{"compound": "underdense amorphous InGaZnO4 of density 5.53 g/cm³", "system": "O atom (bonded to 2 In and 1 Ga at 1.87 to 2.10 Å), defect-free, melt-quenched sample 2", "method": "LAK on r²SCAN geometries", "remark": "such values missed their lab check; a learned potential made the glass", "NQCC C_Q for ¹⁷O [MHz]": 3.17}